Ca2SF2 (I4/mmm)
functional: PBEsol+D3(BJ)
calculated band gap: 3.16 eV

Ag4S3O3 (P1)
functional: HSE06
calculated band gap: 1.02 eV

HgZnTe2 (Pmn2_1), at 1 GPa
functional: PET-OMat-S (machine-learned potential)
remark: without LO-TO splitting
maximum zone-center phonon frequency (no LO-TO splitting): 175 cm⁻¹

K2H2SSe (Pm)
functional: r2SCAN
hole eff. mass (directional harmonic avg.): 1.000 m₀